Simulation summary

According to DFT-LDA, MgZn$_{5}$O$_{6}$ (P3m1) has an average volume per atom of 11.4 Å³ per atom. At the GFN1-xTB (tight binding) level, NbSi$_{7}$C$_{8}$ (P3m1) (biaxially strained by -1.5% in the (0001) plane) shows a computed bandgap of 0.00 eV.